DFT results

Task: estimate the PBEsol+SOC result for Tl4Fe3Mn2 (P-3m1) (under 12 GPa).
Answer: DOS within ~0.2 eV of EF 0.695 states/eV per atom, largest local magnetic moment (spin contribution) 3.184 Bohr magnetons and maximum absolute local orbital moment 0.184 Bohr magnetons

Q: What does DFT-HSE06 give for V2Mg2O7 (P-1) (-0.5% uniaxial strain parallel to [010]) (remark: doubtful)?
A: The electron band mass is 4.29 mₑ.